DFT results

rev-vdW-DF2 gives InSbSSe2 in P3m1 (under uniaxial strain of +0.5% in the [11-20] direction) a conduction-band effective mass of 0.15 m_e. r2SCAN gives Ga5Al2As4P3 in R3m a conduction-band effective mass of 0.19 m_e.